Computed values

## KAcPb2Se4 (I4/mmm, #139)
r²SCAN results
hole mass (harmonic mean over directions): 0.203 m_e

## HfPd2O6 (P-31m, #162)
r2SCAN+rVV10 results
hole mass (harmonic mean over directions): 1.355 m_e

## MgLiCuSnSe4 (I-4, #82)
PBEsol results
hole mass (harmonic mean over directions): 0.296 m_e
shear modulus (Hill average): 16.29 GPa
Young's modulus (Hill average): 43.64 GPa
elastic constant C11: 58.66 GPa
elastic constant C12: 41.62 GPa
elastic constant C13: 37.07 GPa

## LuGeNO2 (Imma, #74)
PBEsol results
hole mass (harmonic mean over directions): 0.683 m_e

## Ba2SbH (P4/nmm, #129)
r²SCAN results
hole mass (harmonic mean over directions): 0.372 m_e

## NaAu3ZrSe4 (P-43m, #215)
HLE16 results
hole mass (harmonic mean over directions): 0.743 m_e

## chalcopyrite LiGaSe2
r2SCAN+D3(BJ)-ATM results
hole mass (harmonic mean over directions): 0.485 m_e

## BaPb2I6 (R-3m)
r2SCAN+rVV10 results
hole mass (harmonic mean over directions): 1.994 m_e